According to HSE06-D3(BJ)//r2SCAN+rVV10, the reaction H2S(g) → SH* + H* (dissociative adsorption) at the two atoms of one dimer (bare Si and bare Si) on otherwise chlorine-covered silicon (001)-(2×1) surface (surface supercell of 2.36 nm²) (remark: not checked against measurements) has an adsorption energy before reaction, E(adsorbed) − E(separated) of -1.28 eV and a reaction energy relative to the separated reactants of -2.82 eV.